Si(OEt)4 adsorbed on a free sheet of graphene (adsorbed as the whole molecule, 0.77 per square nanometre) was studied in r2SCAN+rVV10, where its shortest non-bonded adsorbate H to surface C distance equals 2.79 angstrom.